Calculated properties

formula	space group	system	functional	remark	result
AlBNP	P-6m2, #187	-1% uniaxial strain along [11-20]	CHGNet 0.3.0+D3(BJ) (machine-learned potential)	-	elastic strain energy 0.801 meV/atom; uniaxial normal stress (compression negative) -1.643 GPa
Pb2AlNbO6	P4/mmm, #123	+2% biaxial strain in the (001) plane, other dimensions held	DFT (PBE)	-	elastic strain energy 11.38 meV/atom; average in-plane stress (σxx + σyy)/2 (tensile > 0) 7.311 GPa
SiO2	P1	+2% biaxial strain in the (001) plane, other dimensions held	DFT (PBEsol)	-	elastic strain energy 5.181 meV/atom; average in-plane stress (σxx + σyy)/2 (tensile > 0) 2.739 GPa
BST 50/50	P4mm, #99	+3% biaxial strain in the (001) plane	rigid-ion Morse (force field)	doubtful	elastic strain energy 14.91 meV/atom; average in-plane stress (σxx + σyy)/2 (tensile > 0) 6.086 GPa
Sb2Se2Te	R-3m, #166	+1% biaxial strain in the (0001) plane	DFT-LDA	-	elastic strain energy 1.530 meV/atom; average in-plane stress (σxx + σyy)/2 (tensile > 0) 0.878 GPa
body-centered tetragonal zinc monoxide	-	-1% uniaxial strain along [001]	SevenNet-l3i5 (machine-learned potential)	-	elastic strain energy 0.452 meV/atom; uniaxial normal stress (compression negative) -1.108 GPa
MgZnO2	P4/mmm, #123	+1% uniaxial strain along [100]	PET-OMAD-S (machine-learned potential)	-	elastic strain energy 0.805 meV/atom; uniaxial normal stress (compression negative) 2.637 GPa
NbTi3Si2Ge2	Pmm2, #25	-0.8% biaxial strain in the (001) plane	PET-MAD-S 1.6 (machine-learned potential)	-	elastic strain energy 1.035 meV/atom; average in-plane stress (σxx + σyy)/2 (tensile > 0) -1.282 GPa
In2TeS	Ima2, #46	-1.2% biaxial strain in the (001) plane	DFT (PBEsol)	-	elastic strain energy 1.550 meV/atom; average in-plane stress (σxx + σyy)/2 (tensile > 0) -0.739 GPa
zinc tin nitride	R3m, #160	-1% biaxial strain in the (0001) plane	r²SCAN+rVV10	-	elastic strain energy 2.917 meV/atom; average in-plane stress (σxx + σyy)/2 (tensile > 0) -3.462 GPa
NiIn2SnO6	P-6m2, #187	+3.6% biaxial strain in the (0001) plane, other dimensions held	PET-OMat-S (machine-learned potential)	-	elastic strain energy 33.89 meV/atom; average in-plane stress (σxx + σyy)/2 (tensile > 0) 10.47 GPa
Pt8GeSi7	Cm, #8	+1% biaxial strain in the (010) plane, other dimensions held	PET-OMAD-S (machine-learned potential)	-	elastic strain energy 3.596 meV/atom; average in-plane stress (σxx + σyy)/2 (tensile > 0) 3.747 GPa
α-beryllium diiodide	-	+1.6% uniaxial strain along [001]	MACE-MPA-0+D3(BJ) (machine-learned potential)	-	elastic strain energy 0.825 meV/atom; uniaxial normal stress (compression negative) 0.501 GPa
Nb2TiVSi4	Pmm2, #25	-1.2% uniaxial strain along [100]	MACE-MPA-0 (machine-learned potential)	doubtful: it relaxed to a cell whose proportions differ from the given one's by over 8%	elastic strain energy 0.371 meV/atom; uniaxial normal stress (compression negative) -0.706 GPa
Nb4Zn3Al6Si3	Pmm2, #25	+2% biaxial strain in the (010) plane, other dimensions held	MACE-MPA-0 (machine-learned potential)	-	elastic strain energy 11.80 meV/atom; average in-plane stress (σxx + σyy)/2 (tensile > 0) 5.914 GPa
InGaN2	P3m1, #156	+2.4% uniaxial strain along [0001], other dimensions held	DFT (PBEsol)	-	elastic strain energy 7.049 meV/atom; uniaxial normal stress (compression negative) 7.178 GPa